rock-salt GaN co-doped with 4.17 at.% Sr and 4.17 at.% Zr (cation basis), stress-free, one quasi-random Ga44Sr2Zr2N48 cell; HSE06 on r²SCAN+rVV10 geometries (remark: the same calculation in r2SCAN+rVV10 missed its lab check); relative energy with respect to the wurtzite phase 826.5 meV per formula unit
layered hexagonal phase of GaN containing lithium at 16.7% and niobium at 16.7% of the cation sites, constrained to stay flat, stress-free, one quasi-random Ga32Li8Nb8N48 cell; GGA-PBEsol (remark: not checked against measurements; a structure has almost no gap, so the k-mesh may be too coarse); relative energy with respect to the wurtzite phase 149.7 meV per formula unit